1. gaseous Ru(O2CH)⁺, triplet, cation of: (formato)ruthenium: B2GP-PLYP-D3(BJ)//ωB97X-D3(BJ) (remark: the singlet is spin-contaminated, so the true gap is probably about twice this) ΔE_elec(singlet − triplet) 0.44 eV
2. SiF3CH3 adsorbed on C49 TiSi2(021) with Si termination (a < c < b setting): rev-vdW-DF2 ΔE_ZPE,ads 0.01 eV, total net Bader charge summed over the adsorbate atoms -0.06 e, ΔWF on adsorption, 1.36 nm² per adsorbate 0.03 eV, highest unscaled harmonic adsorbate frequency ω_max 3037 cm-1
3. rutile germania (P4_2/mnm), Ge vacancy complexed with an As substitutional on Ge, charge -3, atom: O with 2 Ge at 1.75 to 1.76 Å, 2.0 Å from the defect: HSE06 ΔSCF on r2SCAN geometries (remark: such values missed their lab check) binding-energy shift of the O 1s photoemission peak from its position in the defect-free material -2.69 eV
4. the gas-phase reaction AlBr3(C2H4) → AlBr3 + C2H4: ωB97M(2)//PBE0-D3(BJ) (remark: this method missed its lab check) bond dissociation enthalpy, ΔH_298 48.6 kJ/mol
5. bare W(110), ordered monolayer of the sulfonic acid C10H5F17O3S (R-SO3H → RSO3* + ½ H2, R = 1H,1H,2H,2H-perfluorodecyl), 2.83 molecules per nm², 1 per cell: r2SCAN+rVV10 on rev-vdW-DF2 geometries (remark: not checked against measurements) energy of reaction per attached molecule starting from the unfunctionalised substrate and the gas (negative if downhill) -3.37 eV, substrate workfunction (WF) before SAM deposition 5.03 eV
6. adsorbed CH2C(CH)OH on Pt(111): r2SCAN+rVV10//rev-vdW-DF2 (remark: the same calculation in rev-vdW-DF2 missed its lab check) E_f [CH4(g)/H2O(g)/H2(g) reference] 2.83 eV
7. first transition state in the aqueous cleavage of the Si-O bond of Si(OH)3-OHf(OH)3 (a cluster model of a silicate of Hf) by F⁻, 3 further explicit waters, etchant at 1 mol/L, associative path; at this point: Si-F forms: ωB97M-V/SMD//B3LYP-D4 Wiberg bond index (WBI) for the Si-O bond to the departing group 0.61, intrinsic atomic orbital partial charge on the central silicon atom 1.91 e, IAO charge on the leaving O -0.83 e, Si-F WBO (bond being formed) 0.21
8. ZrO2 (polar orthorhombic, No. 29) doped with Gd and Nb on 12.5% and 12.5% of the cation sites respectively, stress-free, Zr24Gd4Nb4O64 SQS supercell, one configuration: GGA-PBEsol (remark: not checked against measurements) unit-cell dimension a 5.278 Å, unit-cell parameter b 5.077 Å, cell length c 5.100 Å